DFT results

- Si(110):H (1 H per top Si), etch step (*Si)(*SiH)Si(OH)2 + HF(g) → (*Si)SiF(OH)2 + *SiH2 (HF breaking the Si-Si chain bond; once the site has reacted with 1 H2O), cell area 1.25 nm²: r2SCAN+rVV10 (remark: not checked against measurements) initial-state adsorption energy E_ad (negative for binding) -0.57 eV, product energy relative to the separated reactants -0.65 eV, reaction energy ΔE at the best site identified (product minus isolated reactants) -0.91 eV
- α-cristobalite SiO₂(101) with a single-silanol density of 4.9 nm⁻², reaction O-AlEt2* + N2H4 → O-AlEt(NHNH2)* + C2H6 (co-reactant's ligand exchange; following O-H* + AlEt3 → O-AlEt2* + C2H6; the grafted Al is bonded to one O and one OH of the surface), cell area 1.63 nm²: HSE06-D3(BJ)//r2SCAN+rVV10 with a ωB97M-V cluster correction (remark: not checked against measurements; includes a rearrangement of the surface) reactant E_ad (negative for exothermic adsorption) -1.16 eV
- β-Si3N4(0001) with 6.0 NH2 and 6.0 NH per nm², reaction N-H* + YCp3 → N-Y(C5H5)2* + CpH (first ligand exchange), 1.50 nm² cell: r2SCAN+rVV10 (remark: not checked against measurements) reactant E_ad (negative for exothermic adsorption) -1.09 eV, reaction energy after byproduct desorption, relative to the separated reactants 0.66 eV, reaction energy at the best site found, after byproduct desorption and relative to the separated reactants 0.35 eV, relative energy of the adsorbed product state before desorption (separated reactants = 0) -0.02 eV, E_des of the gas-phase product 0.68 eV